MoS2 [P63/mmc], 2H polytype, in tension along [2-1-10], other stresses relaxed by r2SCAN+rVV10 → gap between the layers (at 12.5% tensile strain) 3.064 Å, gap between the layers (at 15% tensile strain) 3.053 Å